Calculated properties

Formula & Symmetry & System & Method & Remark & Result \\
\hline
Ag$_3$In$_4$Sn & P3m1, No. 156 & neutral nitrogen in an interstitial position (N$_\text{i}$), 32-atom simulation cell, with respect to the elemental phases & r2SCAN meta-GGA & - & E$_{form}$ 1.47 eV \\
Hf$_3$B$_2$Bi & P6$_3$/mmc, No. 194 & neutral missing boron atom (v$_\text{B}$), 36-atom simulation cell, with respect to the elemental phases & HSE06 hybrid DFT & doubtful: it includes the strain energy of another functional's geometry & E$_{form}$ 1.50 eV \\
RhBiS & P213 & - & WC & doubtful: it includes the strain energy of another functional's geometry & formation enthalpy -0.47 eV per atom \\
HfZr$_2$SnS$_8$ & P3m1, No. 156 & substitutional antimony on the sulfur site (Sb$_\text{S}$) (site 1 of 8), 1 out of 24 & r2SCAN+D3(BJ) & - & a 3.665 Å; unit-cell edge length c 23.86 Å; mean distance between the dopant and its 3 nearest neighbours 2.893 Å; ΔV/V (per-atom volumes) 1.933 % \\